Calculated properties

| compound | system | theory | remark | result |
|---|---|---|---|---|
| Si28B24N54C8H10 model of amorphous SiBCN with 8 at.% hydrogen | reaction Si-C + H2 → Si-H + H-C of one molecule with one Si-C bond, at a typical Si–C linkage of 1.9 Å, target Si bonded to 3 N and 1 C, leaving C to 2 B and 2 Si, with Si–C–X angles of 99°, 107° and 119° | r2SCAN on r2SCAN+rVV10 geometries | barely checked against measurements; the glass is a bond-switching model; other bonds change too; this glass's gap and easiest reactions may be those of defects; probably about 0.2 eV too low, to judge by coupled cluster on molecules | transition state energy ETS (referenced to the free gas and pristine glass) 3.49 eV; activation energy relative to the molecule's lowest-energy state next to the bond 3.57 eV |
| clean Mo(110) surface | reaction Mo(NtBu)2(NMe2)2 → Mo(NtBu)(NMe2)2* + NtBu* (Mo(NtBu)2(NMe2)2 = bis(tert-butylimido)bis(dimethylamido)molybdenum) at a full inhibitor layer of bis(dimethylamino)dimethylsilane (bound by SiMe2(NMe2)2 → SiC6H17N2* + ½ H2; 2.0 per nm²), less one molecule per cell,, cell footprint 1.54 nm² | rev-vdW-DF2//r2SCAN+rVV10 | not checked against measurements; an unconfirmed saddle; the inhibitors move aside, over an unknown barrier | transition-state level, with the zero of energy at the separated reactants -0.93 eV; surface reaction barrier starting from the adsorbed state 0.18 eV; change in transition-state energy due to the inhibitor (inhibited − uninhibited, most favorable site on each) 3.27 eV |
| a-Si3N4 with an areal density of 4.3 per nm² for NH2 and 4.3 per nm² for NH | reaction N-H* + Ru(tmm)(CO)3 → N-Ru(CO)3(tmm·H)* (Ru(tmm)(CO)3 = tricarbonyl(trimethylenemethane)ruthenium) at a full inhibitor layer of butyltrihydroxysilane (bound by Si(nBu)(OH)3 + NH2* → SiC4H11O3* + NH3; 3.4 per nm²), less one molecule per cell,, cell footprint 1.16 nm² | r2SCAN+rVV10 | not checked against measurements; its edge-sharing tetrahedra may be unusually reactive; one patch of a glass that a learned potential made; the reference layer relaxed to a lower form; the slab has a lower form | transition-state level, with the zero of energy at the separated reactants 1.24 eV; surface reaction barrier starting from the adsorbed state 1.97 eV; change in transition-state energy due to the inhibitor (inhibited − uninhibited, most favorable site on each) 0.87 eV; reaction energy with the products still adsorbed, referenced to the separated reactants 0.63 eV |
| clean Ru(0001) surface | reaction C4H11OSi* + H2O → SiMe3(OMe) + OH* at a full inhibitor layer of methoxytrimethylsilane (bound by SiMe3(OMe) → SiC4H11O* + ½ H2; 2.5 per nm²), cell footprint 1.57 nm² | optB88-vdW//r2SCAN+rVV10 | r2SCAN+rVV10 missed its lab check on layers' densities and losses; some of the layer's molecules broke further as it was packed | transition-state level, with the zero of energy at the separated reactants 0.39 eV; reaction energy with the products still adsorbed, referenced to the separated reactants -0.41 eV; reaction energy including product desorption, relative to the separated reactants 0.46 eV; reaction energy from the separated reactants to the separated products, with the surface annealed 0.29 eV; desorption energy of the gaseous by-product 0.86 eV |
| amorphous SiO2 with 4.1 OH per nm² | reaction MoOF4 → MoOF3* + F* at a full inhibitor layer of acetic acid (bound by AcOH + OH* → C2H3O2* + H2O; 3.4 per nm²), less one molecule per cell,, 1.45 nm² cell | rev-vdW-DF2//r2SCAN+rVV10 | not checked against measurements; one patch of a glass that a learned potential made; the slab has a lower form | transition-state level, with the zero of energy at the separated reactants 0.62 eV; surface reaction barrier starting from the adsorbed state 1.44 eV; change in transition-state energy due to the inhibitor (inhibited − uninhibited, most favorable site on each) 0.68 eV; reaction energy with the products still adsorbed, referenced to the separated reactants 0.25 eV |
| amorphous hydrogenated silicon nitride (SiN:H) with 20 atomic percent hydrogen (simulation cell Si44N62H26) | reaction Si-H + NH3 → Si-NH2 + H2 of one molecule with one Si-H bond, single site chosen for low TS energy, bond length: 1.48 Å, attacked Si coordination: H 1.48 Å, N 1.78 Å, N 1.81 Å, N 1.82 Å, leaving H coordination: 1 Si | r2SCAN+rVV10 | barely checked against measurements; the glass is a bond-switching model; probably about 0.2 eV too low, to judge by coupled cluster on molecules | transition state energy ETS (referenced to the free gas and pristine glass) 0.77 eV; activation energy relative to the molecule's lowest-energy state next to the bond 1.43 eV |
| fluorinated wurtzite ZnO(10-10), with 11.9 F per nm² | ligand transfer F* + Zn(C2H5)2 → C2H5* + ZnF(C2H5), which hands C2H5 to a top Zn atom (originally bonded to 4 F and 1 O), 1.34 nm² cell | HSE06-D3(BJ)//r2SCAN+rVV10 | r2SCAN+rVV10 missed its lab check on barriers; other bonds change too; the saddle may be that of another motion; the surface is metastable, as it has a lower form | relative energy of the transition state, with the separated reactants as zero -0.42 eV; Ea,rev (from an intermediate) 0.11 eV |
| clean Cu(111) surface | reaction Hf(NMe2)4 → C8H23HfN4* + H* (by C-H scission; Hf(NMe2)4 = tetrakis(dimethylamido)hafnium) at a full inhibitor layer of pyrrole (bound by pyrrole → C4H4N* + ½ H2; 4.0 per nm²), cell footprint 1.48 nm² | r2SCAN+rVV10 | not checked against measurements; the inhibitors move aside, over an unknown barrier | transition-state level, with the zero of energy at the separated reactants 0.10 eV; surface reaction barrier starting from the adsorbed state 0.93 eV; reaction energy with the products still adsorbed, referenced to the separated reactants -0.36 eV |